CoZn3 [I4/mmm], (112) surface / r²SCAN+rVV10 / work function: 4.3 eV
monoclinic HfZr2Ni2 [C2/m, no. 12], (1 0 -1) slab, NM calculation / r2SCAN / work function: 3.2 eV
orthorhombic HfIr [Cmcm, no. 63], (1 1 1) slab / r2SCAN / work function: 4.3 eV
orthorhombic TaMnAl [Cmcm, no. 63], (1 0 1) slab / r2SCAN / work function: 4.4 eV
monoclinic LiCr4N5 [C2/m, no. 12], (1 0 1) slab / r2SCAN / work function: 4.2 eV
L12 HfPt3, (2 2 1) slab / r2SCAN / work function: 4.6 eV
tetragonal ordered ScSb0.5As0.5 [P4/nmm, no. 129], (0 0 1) slab / r2SCAN / work function: 4.5 eV
hexagonal Hf5CuSn3 [P6_3/mcm, no. 193], (11-22) slab / r2SCAN / work function: 4.0 eV
Pd2GaSn3 [I-42d], (102) surface / r2SCAN / work function: 4.4 eV
tetragonal NbMnCo2 [P4/mmm, no. 123], (1 0 3) slab / r2SCAN / work function: 4.1 eV
tetragonal Sc2W5O2 [I4/mmm, no. 139], (0 0 1) slab / r²SCAN+rVV10 / work function: 2.0 eV
cubic ordered IrGa0.5Al0.5 [Fm-3m, no. 225], (1 1 0) slab / r2SCAN / work function: 5.1 eV
Sc3V7C8 [I4/m], (101) surface / PBEsol / work function: 3.3 eV
tetragonal TiW2Au [P4_2/mmc, no. 131], (1 1 1) slab / r2SCAN / work function: 4.2 eV
Hg4Zr9N6 [R-3m], (0001) surface / r2SCAN / work function: 4.3 eV
orthorhombic LaPtGa2 [Cmcm, no. 63], (0 1 0) slab / r2SCAN / work function: 2.5 eV
tetragonal TbCoSi3 [I4mm, no. 107], (1 0 0) slab, NM calculation / r2SCAN / work function: 4.2 eV
monoclinic Ba3Sr4Ge13 [P2_1/m, no. 11], (0 0 1) slab / r2SCAN / work function: 1.6 eV
tetragonal Ta4FeSi [P4/mcc, no. 124], (1 0 1) slab / r2SCAN / work function: 4.2 eV
trigonal BiTe2 [P-3m1, no. 164], (0001) slab / r2SCAN / work function: 5.2 eV
NiPd3Si4 [Pmc21], (120) surface, no spin / r2SCAN / work function: 4.8 eV
HfNiB [Pnma], (112) surface, no spin / r2SCAN / work function: 4.1 eV
trigonal tricobalt tetraselenide (Co3Se4) [P-3m1, no. 164], (0001) slab / r²SCAN+rVV10 / work function: 5.7 eV
monoclinic Co15Ge4Si26 [C2/m, no. 12], (0 0 1) slab, NM calculation / r2SCAN / work function: 5.0 eV
orthorhombic MnFe2B [Pnma, no. 62], (3 0 1) slab / r2SCAN / work function: 4.2 eV
orthorhombic Sc2Pt5Al [Pbam, no. 55], (2 0 1) slab / r2SCAN / work function: 4.5 eV
orthorhombic Hf3Ni2Si3 [Cmcm, no. 63], (0 1 0) slab, NM calculation / r2SCAN / work function: 3.5 eV
Zr2TaWC4 [P63/mmc], (10-10) surface / r2SCAN / work function: 3.6 eV
LiPd2Al [Fm-3m], (110) surface / r2SCAN / work function: 4.2 eV
tetragonal Ti4N3 [I4/mmm, no. 139], (1 0 0) slab / r2SCAN / work function: 3.0 eV
orthorhombic NiTh2N3 [Immm, no. 71], (0 0 1) slab / r²SCAN+rVV10 / work function: 2.5 eV
rhombohedral In2Al2C [R-3m, no. 166], (01-18) slab / r2SCAN / work function: 4.0 eV